Within ωB97M-V//ωB97X-D3(BJ), gaseous W(CO)2(NH3) (name: amminedicarbonyltungsten) is found to have a spin multiplicity of the ground state of 3. N trapped at a vacancy of Ir in orthorhombic iridium monosilicide [Pnma] (N with 3 Si and 1 Ir neighbors, incl. vacancy formation, μ_N from NH3 with H2 released, μ_Ir from pure Ir) was studied in r²SCAN (remark: not checked against measurements), where its solution energy E_sol excluding zero-point energy equals 2.92 eV and its heat of solution with zero-point correction equals 2.51 eV. The etch step *TaCl + *Cl → TaCl2(g) (the Ta is an adatom, and takes Cl from the terrace) on Ta(110) with its terrace covered by 3.3 Cl per nm² (surface area of 1.23 nm² per cell) was studied in r2SCAN+rVV10, where its r(Ta-Cl) at the TS, bond formed equals 2.96 angstrom, its Ta–Cl distance at the saddle point, shorter of two bonds broken by the reaction equals 3.03 angstrom, its Ta–Cl distance at the saddle point, longer of two bonds broken by the reaction equals 3.05 angstrom and its lower bound on the magnitude of the transition-state imaginary frequency equals 130 cm⁻¹. Within TASK on r2SCAN+rVV10 geometries, a short-circuited Ru(0001)/Hf0.5Zr0.5O2(111)/Ru(0001) capacitor with a polar Pca2_1 film (6 cation planes thick, ordered alloy, hcp Ru strained to fit the film, abrupt single-domain model, polarization counted from cubic fluorite, with Ta in place of all the outermost cations and 1/2 O added for each outermost cation at its top interface) (remark: not checked against measurements; such voltages were far off in lab checks, mostly with the wrong sign) is found to have a built-in potential Vbi (n-type Schottky barrier at the top electrode minus that at the bottom, at D = 0) of -0.71 V. Within PBE0-D3(BJ)/SMD//B3LYP-D4, the aqueous cleavage of the Si-Si bond of SiF-Si at a corner of a ten-atom cage cut from silicon and capped with H, as on a (111) face (a cluster model of silicon) by HF (1 M etchant, 3 more waters treated explicitly, associative channel) (remark: this method missed its lab check; no saddle was found, so a constrained structure stands in for it) is found to have a free energy of the second transition state (Si–Si bond breaking) with respect to the isolated reactants at 25 °C of 102.9 kJ mol⁻¹. Within GGA-PBEsol, a chlorine-for-aluminum substitution in tetragonal HfAl3 [#139] (Al on 2b sites, Al3Ti prototype (D0_22)) (remark: not checked against measurements) is found to have a ΔEf relative to the most stable Cl site (Al-rich limit set by E_f = 0 for a native defect) of 0.46 eV, a ΔEf relative to the most stable Cl site (Hf-rich limit set by E_f = 0 for a native defect) of 0.00 eV and a relative formation energy of Cl (most stable site = 0) at chemical potentials midway between the two limits of 0.00 eV. Osmium replacing hafnium (Os_{Hf}) in monoclinic hafnia (net spin moment: 1 μB for charge +3, 2 μB for charge +2) was studied in DD-r2SCAN (remark: such values missed their lab check), where its lattice relaxation energy in charge state +3, starting from the relaxed structure of charge state +2 equals 0.83 eV, its SHR in charge state +3, from the geometry of charge state +2 equals 21, its effective harmonic phonon energy of the q = +3 potential energy curve in the +3/+2 configuration coordinate diagram equals 32 meV, its lattice relaxation energy in charge state +2, starting from the relaxed structure of charge state +3 equals 0.92 eV, its SHR in charge state +2, from the geometry of charge state +3 equals 23 and its effective harmonic phonon energy of the q = +2 potential energy curve in the +3/+2 configuration coordinate diagram equals 33 meV. Within HSE, chromium in an interstitial position (Cr_{i}) in zincblende zinc selenide [F-43m] (remark: a lower state may be missing; a further charge may be stable; this method missed its lab check) is found to have a most positive stable charge of 2 e and a lower end of the stable charge-state range of 0.00 e. N2H4 on the (321) surface of molybdenum was studied in r2SCAN+rVV10//rev-vdW-DF2 (remark: the same calculation in rev-vdW-DF2 missed its lab check), where its adsorption energy, with more negative values meaning stronger binding equals -2.05 eV and its formation energy relative to NH3(g) and H2(g) equals 0.00 eV. the reaction CCl2I2⁺(g, rearranged) → CCl2I(g) + I⁺(g) was studied in ωB97M-V//ωB97X-D3(BJ) (remark: not checked against measurements), where its E_diss at 0 K equals 2.64 eV. [In(C4H5NO4)(H2O)4]+ in aqueous media (capped trigonal prismatic, singlet, ligand bound by 1 amine N and 2 carboxyl O; ligand, in any protonation state: iminodiacetate) was studied in B3LYP-D4/C-PCM with 12 explicit outer waters, where its mean length of the In–O bonds to the ligand's carboxyl donors equals 2.223 angstrom, its avg. d(In–N_amine) equals 2.386 angstrom, its average In–Ow bond distance equals 2.252 angstrom, its hydrogen-bond number NHB (donor: solute, acceptor: outer waters) equals 8 and its number of H-bonds accepted from outer-shell waters equals 3. the gas-phase reaction Rh(Me-amd)(cod) + NH3 → Rh(NH2)(cod) + HMe-amd (Me-amd: N,N'-dimethylacetamidinato, cod: 1,5-cyclooctadiene) was studied in PBE0-D3(BJ), where its imaginary frequency of the transition state (absolute value) equals 1022 cm⁻¹, its breaking N-H bond length in the transition state equals 1.295 angstrom, its breaking Rh-N bond length in the transition state equals 3.190 angstrom, its r‡(N···H), forming equals 1.258 angstrom and its r‡(Rh···N), forming equals 2.072 angstrom. The band of the bend of OH bonded to Si (mixed with the motion of the slab's own bonds; Si-O stretch of OH bonded to Si; the higher in wavenumber of 2 such; 5 modes per cell) at the reacting site before the step O-H* + MoOCl4 → O-MoOCl3* + HCl on SiO2(101) (α-cristobalite, 4.9 single silanols/nm²) (in-plane cell area of 1.6 nm²) was studied in GGA-PBEsol (remark: not checked against measurements; rough, from few k-points), where its per-cell infrared absorption intensity summed over x and y in the surface plane equals 420 km/mol. Within r²SCAN, a Ru atom (bonded to 1 F at 2.42 Å and 9 Ru at 2.57 to 2.77 Å; bonded to the added F; in the electrode's outer plane) at F on O's site (2.4 Å into the amorphous SiO2 from the electrode's outer plane) in a stack of amorphous SiO2 between Ru(0001) electrodes with 1.1 more O per nm² (remark: one small model of the interface) is found to have a q_Bader(Ru) in the ground state of 0.07 e. A Zn atom (bonded to 4 O; 3.73 Å from the defect) at an O vacancy (charge 0; the missing O was bonded to 2 In and 1 Ga; nearest metals In at 2.4 Å, In at 2.5 Å, Ga at 3.1 Å, Ga at 3.4 Å and In at 3.5 Å) in low-density a-InGaZnO4 (ρ = 5.24 g/cm³) was studied in r²SCAN (remark: such values missed their lab check; a learned potential made the glass), where its ⁶⁷Zn quadrupole coupling C_Q (eQV_zz/h) equals 29.6 MHz and its quadrupole asymmetry parameter η equals 0.35. the I-transfer step from adsorbed CH3I to the Rh(111) surface, CH3I* → CH3* + I* was studied in r2SCAN+rVV10//rev-vdW-DF2 (remark: the same calculation in rev-vdW-DF2 missed its lab check; the slab's lower magnetic state isn't used), where its ETS − EIS, with the adsorbed reactant as initial state equals 0.38 eV and its energy of the activated complex relative to the reactant in the gas phase equals -1.02 eV. Within r²SCAN, a regular Si-Si bond site with sulfur added near the interface between SiO2 and a (001)-oriented Si substrate (model 3) (1.6 Å from interface 1 on the Si side) (remark: one site in one model; not checked against measurements) is found to have a S binding energy at fixed charge state q = 0 (free-atom reference, positive = bound) of 3.57 eV, a sulfur binding energy referenced to the free atom for a Fermi level at the silicon valence band edge (positive when bound) of 3.57 eV, a dissociation energy to release a free S atom with the Fermi level at midgap of Si (positive if bound) of 3.57 eV and a binding energy relative to an isolated S atom with the Fermi level at the Si conduction band minimum (positive = bound) of 3.57 eV. Within harmonic transition-state theory on r2SCAN+rVV10//rev-vdW-DF2, the reaction Al(CH3)2* + NiCl2* → Al(CH3)2Cl* + NiCl* on Al/Ni-terminated NiAl(110) (remark: the same calculation in rev-vdW-DF2 missed its lab check on barriers; the saddle is only one stage's, and another may be higher; DFT didn't follow the whole path) is found to have a log10 of the forward rate constant in s⁻¹ at 200 °C, per site at unit coverages of 8.1, a log10 of the forward rate constant in s⁻¹ at 300 °C, per site at unit coverages of 8.7, a log10 of the forward rate constant in s⁻¹ at 400 °C, per site at unit coverages of 9.2 and a log10 of the reverse rate constant in s⁻¹ at 300 °C, per site at unit coverages of 10.3. AlMe3 adsorbed on fluorinated hexagonal La2O3(0001), with 15.0 F per nm² (coverage 0.83 per nm², intact) was studied in r2SCAN+rVV10 (remark: one of several forms of this termination; the surface is metastable, as it has a lower form), where its shortest interfacial C-La bond, adsorbate C to substrate La equals 2.88 angstrom, its shortest interfacial Al-F bond, adsorbate Al to substrate F equals 1.87 angstrom and its largest change in Al–C bond distance upon adsorption equals 0.056 angstrom. Within GGA-PBEsol, polar orthorhombic (Pca21) Hf0.5Zr0.5O2 with Mg on 3.12% of the cation sites and compensating vacancies on 1.56% of the O sites (one Zr16Hf15MgO63 quasi-random supercell as a single-domain (111) film, equibiaxial strain of -2%, Voigt axes set with 1 on the long axis and 3 on the polarization vector counted from the fluorite structure) (remark: not checked against measurements) is found to have a piezoelectric tensor component e33 of -1.71 C/m², a piezoelectric tensor component e31 of -1.02 C/m², a piezoelectric tensor component e32 of -1.60 C/m², a piezoelectric tensor component e15 of -0.16 C/m² and a piezoelectric tensor component e24 of 0.75 C/m². an O vacancy in amorphous In-Ga-Zn oxide (In:Ga:Zn = 1:1:4) (mean over sites) was studied in HISS (remark: a learned potential made the glass; not checked against measurements; in r2SCAN it would probably ionise first at most sites; a larger cell would probably lower r2SCAN's barrier at most sites), where its Ea,min (single vacancy hop, q = 0) equals 2.20 eV. Within GGA-PBEsol, randomly placed O atoms on C sites in hexagonal tungsten carbide [P-6m2] (concentration 12% on the carbon sublattice, 5.9 per 100 sites overall) is found to have a density ρ of 15.8 g/cm^3 and a (V − V_perfect)/V_perfect at equal number of lattice sites (uncertainty ≥ 0.5 pp) of 0.0 %. Within HSE06-D3//r2SCAN+rVV10, Pt(MeCp)Me3 adsorbed on bare anatase TiO2(101) (undissociated, 0.86 molecules/nm²) (remark: not checked against measurements) is found to have an Ead (negative values indicate attraction to the surface) of -1.10 eV. the reaction Si3H8* → SiH3SiHSiH3* + H* on Si-terminated CoSi2(111) precovered with 6.3 CH2CHCH2 per nm² (in-plane cell area 1.12 nm²) was studied in harmonic transition-state theory on r2SCAN+rVV10//rev-vdW-DF2 (remark: the same calculation in rev-vdW-DF2 missed its lab check on clean surfaces' barriers; the surface itself rearranges; the search may have missed a lower arrangement of the layer; the barrier may be too low, as DFT didn't follow the whole path), where its log10 of the rate constant of the forward reaction in s⁻¹ at 200 °C equals -13.3, its log10 of the rate constant of the forward reaction in s⁻¹ at 300 °C equals -9.1, its log10 of the rate constant of the forward reaction in s⁻¹ at 400 °C equals -6.1 and its common logarithm of the reaction probability per surface collision from the gas phase at 300 °C, layer blocking not included equals -21.8.